First-principles data

With r2SCAN meta-GGA, we obtain for a Fe interstitial in α-Si3N4 a distance from the Fe atom to its nearest neighbour, N (charge +2) of 2.24 Å, a distance from the Fe atom to its nearest neighbour, N (charge +1) of 2.30 Å, a distance from the Fe atom to its nearest neighbour, N (charge 0) of 2.11 Å, a distance from the Fe atom to its nearest neighbour, N (charge -2) of 2.01 Å, a distance from the Fe atom to its nearest neighbour, N (charge -3) of 2.18 Å and a distance from the Fe atom to its nearest neighbour, Si (charge -4) of 2.12 Å. Calculations on the Co(C6H4O2)2²⁻ ion in water solution (tetrahedral, quartet, ligand bound by 4 phenolic O; ligand, in any protonation state: catecholate) with ωB97M-V/SMD//B3LYP-D4 with 12 explicit outer waters yield a total intrinsic atomic orbital charge on the outer waters of -0.66 e. Calculations on gaseous SnF3(NMe3) (name: trifluoro(trimethylamine)tin) with ωB97M-V//ωB97X-D3(BJ) (remark: not checked against measurements) yield an adiabatic ionization energy of 7.21 eV. With r2SCAN-D4//ωB97X-D3(BJ), we obtain for the gas-phase dissociation BrF5 → BrF4 + F (remark: not checked against measurements) a bond dissociation energy at 0 K of 2.37 eV. Calculations on an O atom (bonded to 1 In and 2 Ga; 3.66 Å from the defect) at interstitial H (charge -1; as a hydroxyl; nearest metals Ga at 2.5 Å, Ga at 2.7 Å, In at 2.8 Å, In at 3.0 Å and Ga at 3.2 Å) in a-InGaZnO (In:Ga:Zn = 2:3:1) with LAK on r2SCAN geometries (remark: such values missed their lab check; a learned potential made the glass; it may ionize in a larger cell; metals trap two of the electrons, and in HSE06 such forms are almost never as stable as charge +1) yield a quadrupole coupling C_Q of ¹⁷O of 4.97 MHz. With DD-PBE0, we obtain for N on O's site in amorphous Ga2O3 (at an O site originally bonded to Ga at 1.85 Å, Ga at 1.85 Å, Ga at 1.96 Å) (remark: a learned potential made the glass; not checked against measurements, and a related check on crystals missed; one site in one model) a transition level below conduction band (+1/-1) of 1.95 eV and a transition level above valence band (+1/-1) of 3.03 eV. With TASK on r2SCAN+rVV10 geometries, we obtain for a short-circuited Ag(001)/BaTiO3(001)/Ag(001) capacitor with a tetragonal P4mm film (17 cation planes thick, ending in BaO, fcc Ag strained to fit the film, abrupt single-domain model) (remark: not checked against measurements; sensitive to the k-mesh) an out-of-plane electric field in the film (negative if it opposes the polarization) of -2.8 MV/cm. With DFT (PBEsol), we obtain for tungsten cluster (n = 6) on a bare TaN(100) substrate in the distorted cubic phase (remark: a soft, vacancy-free slab, unlike the real crystal; the same calculation in r2SCAN+rVV10 missed its lab check; reactions weren't searched for, so a lower one may exist) an energy of a form that breaks surface bonds, relative to the lowest intact form of -1.68 eV.